bcc Co
functional: DFT-LDA
density: 9.619 g/cm³
mean distance to the nearest neighbour: 2.364 Å
lattice constant a: 2.730 Å
shortest distance from Co to another atom: 2.364 Å
measured: a = 2.827 Å (bcc); Co (hcp, P63/mmc): density = 8.8 g/cm³ (298 K)

OsBe2 (P63/mmc, #194)
functional: DFT (PBEsol)
density: 12.12 g/cm³
mean distance to the nearest neighbour: 2.264 Å
lattice constant a: 4.336 Å
lattice constant c: 7.010 Å
mean distance from the Os site to its 16 nearest neighbours: 2.560 Å

Ni2Ti2NbSi3 (Pm, #6)
functional: DFT (PBEsol)
density: 5.904 g/cm³
mean distance to the nearest neighbour: 2.386 Å
lattice constant a: 4.449 Å
lattice constant b: 3.495 Å
lattice constant c: 7.076 Å
β of the conventional cell: 93.94 °

B2 RuV (Pm-3m, #221), biaxially strained by -2% in the (001) plane
functional: DFT-LDA
density: 9.910 g/cm³
mean distance to the nearest neighbour: 2.550 Å
shortest distance from Ru to its first shell of neighbours: 2.550 Å
longest distance from Ru to its first shell of neighbours: 2.550 Å
strain normal to the (001) plane: 3.212 %